[binary-encounter-Bethe (BEB) theory on G0W0 levels//ωB97X-D3(BJ)] gaseous GeHMe, name: hydrido(methyl)germanium (remark: not checked against measurements): total ionization cross section at an incident electron energy of 10 eV = 0.302 Å², total ionization cross section at an incident electron energy of 12 eV = 0.953 Å², total ionization cross section at an incident electron energy of 15 eV = 2.06 Å², total ionization cross section at an incident electron energy of 20 eV = 4.03 Å², total ionization cross section at an incident electron energy of 30 eV = 6.43 Å², total ionization cross section at an incident electron energy of 50 eV = 7.86 Å²
[r²SCAN with semicore states] amorphous Ga-Zn oxide (Ga:Zn = 2:1), O atom (bonded to 2 Ga and 1 Zn at 1.81 to 2.01 Å), defect-free, quenched sample 4 (remark: such values missed their lab check; a learned potential made the glass): electric quadrupole coupling constant C_Q of the O-17 nucleus = 5.22 MHz